Calculations on AgCuFr2O3S (space group Cm) with SCAN (remark: doubtful: it includes the strain energy of another functional's geometry) yield an energy of mixing from Fr2CuAgO4 and Fr2CuAgS4 in the Amm2 structure of 49.58 meV/atom.